Computed values

| Crystal | System | Functional | Remark | r‡(N–N), breaking bond [Å] | ν‡ (magnitude of the imaginary frequency, fixed slab) [cm^-1] | Transition-state net Bader charge of the adsorbate [e] | ZPE difference between transition state and initial state [eV] |
|---|---|---|---|---|---|---|---|
| N₂H₄* → 2 NH₂* step on Ru(10-15) bearing an adlayer of 5.9 C₂H₅/nm² | 1.35 nm² surface supercell | rev-vdW-DF2 | the layer has a lower arrangement that the search missed; the layer rearranges into a higher form than its reference, and a lower one may exist; the search may have missed a lower arrangement of the layer | 1.94 | 346 | -0.19 | -0.08 |